First-principles data

Task: estimate the DFT-r2SCAN result for Rh3Pt2Ga3 [No. 71].
Answer: absorption of a small sphere in water (400 to 700 nm) 18 μm²/μm³ and absorption of a small sphere in water (700 to 1350 nm) 4.9 μm²/μm³

Task: estimate the DFT-r2SCAN result for Y2InSn3 [No. 65].
Answer: absorption of a small sphere in water (400 to 700 nm) 14 μm²/μm³ and absorption of a small sphere in water (700 to 1350 nm) 4.8 μm²/μm³

Task: estimate the DFT-r2SCAN result for LaYZn2Ga2 [No. 156].
Answer: absorption of a small sphere in water (400 to 700 nm) 16 μm²/μm³ and absorption of a small sphere in water (700 to 1350 nm) 4.1 μm²/μm³

Q: What does DFT-r2SCAN give for YRhIrIn [No. 216]?
A: The absorption of a small sphere in water (400 to 700 nm) is 18 μm²/μm³ and the absorption of a small sphere in water (700 to 1350 nm) is 5.5 μm²/μm³.

Q: What does DFT-r2SCAN give for CaTiAs2 [R-3m]?
A: The absorption of a small sphere in water (400 to 700 nm) is 14 μm²/μm³ and the absorption of a small sphere in water (700 to 1350 nm) is 5.9 μm²/μm³.

Q: What does DFT-r2SCAN give for La4Au2N [Cmce]?
A: The absorption of a small sphere in water (400 to 700 nm) is 30 μm²/μm³ and the absorption of a small sphere in water (700 to 1350 nm) is 6.5 μm²/μm³.

Task: estimate the DFT-r2SCAN result for Sc2SnO2 [No. 139].
Answer: absorption of a small sphere in water (400 to 700 nm) 22 μm²/μm³ and absorption of a small sphere in water (700 to 1350 nm) 8.1 μm²/μm³

Task: estimate the DFT-r2SCAN result for LaPdSi3 [No. 10].
Answer: absorption of a small sphere in water (400 to 700 nm) 14 μm²/μm³ and absorption of a small sphere in water (700 to 1350 nm) 5.5 μm²/μm³

Task: estimate the DFT-r2SCAN result for YZn2 [No. 227].
Answer: absorption of a small sphere in water (400 to 700 nm) 26 μm²/μm³ and absorption of a small sphere in water (700 to 1350 nm) 4.0 μm²/μm³

Q: What does DFT-r2SCAN give for Cu7Zn2Ga2 [Imm2]?
A: The absorption of a small sphere in water (400 to 700 nm) is 21 μm²/μm³ and the absorption of a small sphere in water (700 to 1350 nm) is 2.2 μm²/μm³.

Q: What does DFT-r2SCAN give for Zr4InSnN2 [No. 187]?
A: The absorption of a small sphere in water (400 to 700 nm) is 15 μm²/μm³ and the absorption of a small sphere in water (700 to 1350 nm) is 5.8 μm²/μm³.

Q: What does r2SCAN+rVV10 give for BaMo6Te6 [P-6]?
A: The absorption of a small sphere in water (400 to 700 nm) is 6.9 μm²/μm³ and the absorption of a small sphere in water (700 to 1350 nm) is 1.7 μm²/μm³.